First-principles data

diamond(111), with one H on each top C atom, recoil ejection of CH from the surface, recoil group: whole CH, direction: outward normal, C-C bonds to surface: 3, depth of group's C below highest atom: 1.10 Å, cell: 0.88 nm², temperature: 0 K; r2SCAN molecular dynamics (remark: not checked against measurements); estimated residual outward kinetic energy of CH after escape, for a recoil energy of 15.74 eV 0.44 eV; estimated residual outward kinetic energy of CH after escape, for a recoil energy of 16.82 eV 1.96 eV